Simulation summary

bare Mo(110), one impact of a neutral 25 eV H atom, incident along the normal, on a line that passes 0.87 Å from Mo at the top and 0.84 Å from Mo 2.1 Å below the top, slab at 0 K by r2SCAN molecular dynamics (remark: the slab is thin for this impact; one trajectory, not a mean; leaves out the loss to the electrons, which may be larger) → H projectile depth at deepest penetration (from the topmost host atom, positive downward) 10.28 angstrom